First-principles data

r²SCAN predicts that a Mg substitutional on B next to a C substitutional on N in cubic boron nitride (charge state 0) has a 3-atom average of the B net atomic charge (Bader) at 1.9 Å from the defect center of 2.11 e, a 3-atom average of the N net atomic charge (Bader) at 2.4 Å from the defect center of -2.21 e, a 5-atom average of the B net atomic charge (Bader) at 2.8 Å from the defect center of 2.20 e, a 3-atom average of the N net atomic charge (Bader) at 3.0 Å from the defect center of -2.07 e and a 2-atom average of the B net atomic charge (Bader) at 3.5 Å from the defect center of 2.20 e.